Task: estimate the r2SCAN+D3(BJ) result for Pd3Se4 in C2/m.
Answer: cell volume per atom 19 Å³ per atom

Task: estimate the DFT (PBEsol) result for MgNiPd3Ag4 in Imm2.
Answer: cell volume per atom 15 Å³ per atom